Computed values

near-interfacial V_O defect with one H atom added, a-SiO₂ on a-InGaZnO₄, d_int = 3.3 Å (in a-InGaZnO₄, from interface #1)
functional: DFT (r2SCAN)
remark: one site in one model; includes a wider rearrangement of the stack; a lower structure may be missing; the passivant doesn't stay bonded at the defect; its depth differs with its charge; not checked against measurements
hydrogen binding energy (positive when bound, relative to the free atom) for EF at the top of the valence band of amorphous InGaZnO₄: 4.21 eV
binding energy Eb referenced to an isolated H atom, positive for a bound state, for the Fermi level at the middle of the amorphous InGaZnO₄ band gap: 3.45 eV
hydrogen binding energy (positive when bound, relative to the free atom) for EF at the bottom of the conduction band of amorphous InGaZnO₄: 2.70 eV